Calculated properties

With MACE-MPA-0 (machine-learned potential), we obtain for Hg6S3Se2Te in R3m a compression modulus of 41 GPa.
Calculations on Ti2SiCrC4 in P3m1 (on the lattice of Ti2SiMoC4) with TPSS (remark: doubtful: the run may have ended in a false, metastable or unconverged electronic or spin state) yield a magnetic moment of 0.00 μ_B/atom.
With HLE17, we obtain for SrMgO4 in C2 a conduction-band effective mass of 1.77 m_0.
With MACE-MPA-0 (machine-learned potential), we obtain for TaBiTe4 in C2/m, No. 12 (remark: doubtful: it includes the strain energy of another functional's geometry) an E_form of -0.22 eV/atom.
Calculations on Mo8Pd in I4/mmm with EAM (force field) yield a lowest optical-branch frequency at the BZ center (negative for an imaginary mode) of 125.2 cm^-1.
Calculations on gamma-tellurium(IV) oxide in P212121, No. 19 (+4.5% shear deformation between [010] and [100]) with PBEsol yield a ΔE vs. the undeformed cell of 2.743 meV atom⁻¹ and a τ of 1.290 GPa.
With PBEsol, we obtain for Cd6S5Te in R3, No. 146 (at 1.5 gigapascals) an average volume per atom of 25.6 Å^3/atom.
Calculations on ordered CdS0.8Se0.2 in I4/m, No. 87 ([001] axis strained uniaxially by +1%) with mBJ yield an absorption edge at α = 10 μm⁻¹ of 3.378 eV, a 589 nm reflectivity of 21.56 %, a refractive index at a wavelength of 589 nm of 2.734, an optical extinction coefficient at a wavelength of 589 nm of 0.002, a refractive index at a wavelength of 193 nm of 1.767 and an optical extinction coefficient at a wavelength of 193 nm of 1.749.
Calculations on Hg2Be2SeTe3 in P3m1 (+2.4% biaxial strain in the (10-10) plane, other dimensions held) with r²SCAN-L yield a ΔE vs. the undeformed cell of 10.83 meV atom⁻¹ and a mean in-plane stress σ_∥ (positive = tensile) of 2.546 GPa.
Calculations on SnNiCa in P4/nmm, No. 129 ([001] axis strained uniaxially by -2%) with r2SCAN yield a density of states within about 0.2 eV of the Fermi energy of 0.700 states/eV per atom, a ΔE vs. the undeformed cell of 2.626 meV atom⁻¹ and a σ_uniaxial (tensile > 0) of -1.721 GPa.
Calculations on In5AlN4As2 in P3m1 with r2SCAN yield a calculated bandgap energy of 0.00 eV.
Calculations on Mn2PbMgTe4 in R3m, No. 160 with HSE06 (remark: not the ground state) yield an average volume per atom of 36.3 Å^3/atom.
Calculations on Sn4Mn4YLa2 in Immm, No. 71 (at 2 gigapascals) with r2SCAN (remark: not the ground state) yield a magnetic moment of 1.49 μ_B/atom.
Calculations on ordered Zr0.5Ti0.5S2 in P2/m, No. 10 (ε_biax = -1.5% in the (100) plane) with r²SCAN+D3(BJ) yield a ΔE vs. the undeformed cell of 5.697 meV atom⁻¹ and a mean in-plane stress σ_∥ (positive = tensile) of -2.815 GPa.
With SevenNet-0 (machine-learned potential), we obtain for ordered Cd0.5Hg0.25Zn0.25S in Pm, No. 6 (ordered Pm structure with 46% unlike-atom pairs) an average volume per atom of 24.9 Å^3/atom.
With LDA, we obtain for IrTa in Pm-3m, No. 221 (remark: without LO-TO splitting) a maximum zone-center phonon frequency (no LO-TO splitting) of 71 cm^-1.